{"compound": "monoclinic Zr2CoNi", "space_group": "P2_1/m", "system": "-1% equibiaxial strain in (001)", "method": "PBEsol", "remark": "without LO-TO splitting", "top zone-centre optical mode [cm^-1]": 227}
{"compound": "orthorhombic Ag2CdSiS4", "space_group": "Pmn2_1", "system": "+0.8% equibiaxial strain in (010)", "method": "r²SCAN", "remark": "without LO-TO splitting", "top zone-centre optical mode [cm^-1]": 517}
{"compound": "cubic Zn6TiO8", "space_group": "Fm-3m", "method": "r2SCAN+D3(BJ)", "remark": "without LO-TO splitting", "top zone-centre optical mode [cm^-1]": 634}
{"compound": "tetragonal MoNi2Al", "space_group": "P4/mmm", "method": "r²SCAN", "remark": "without LO-TO splitting", "top zone-centre optical mode [cm^-1]": 336}
{"compound": "monoclinic In4Al2NP5", "space_group": "Pm", "method": "r²SCAN", "remark": "without LO-TO splitting", "top zone-centre optical mode [cm^-1]": 500}
{"compound": "SrZn2In", "space_group": "F-43m", "method": "PBEsol", "remark": "without LO-TO splitting", "top zone-centre optical mode [cm^-1]": 165}
{"compound": "tetragonal TaCu3", "space_group": "I4/mmm", "system": "at the lattice parameters of TaNi3", "method": "EAM (force field)", "remark": "without LO-TO splitting", "top zone-centre optical mode [cm^-1]": 300}
{"compound": "AgSnF6", "space_group": "P-1", "system": "-1.5% biaxial strain in the (001) plane", "method": "r²SCAN", "remark": "without LO-TO splitting", "top zone-centre optical mode [cm^-1]": 599}
{"compound": "hexagonal dihafnium sulfide", "space_group": "P6_3/mmc", "system": "+1.2% equibiaxial strain in (10-10)", "method": "HSE06", "remark": "without LO-TO splitting", "top zone-centre optical mode [cm^-1]": 313}
{"compound": "tetragonal TiRh2Al3", "space_group": "P4/mmm", "method": "HISS", "remark": "without LO-TO splitting", "top zone-centre optical mode [cm^-1]": 401}
{"compound": "monoclinic N2S3O", "space_group": "Cc", "method": "HSE06+D3(BJ)", "remark": "without LO-TO splitting", "top zone-centre optical mode [cm^-1]": 1137}
{"compound": "monoclinic ZnAl2ZrN4", "space_group": "Pm", "method": "r²SCAN", "remark": "without LO-TO splitting", "top zone-centre optical mode [cm^-1]": 761}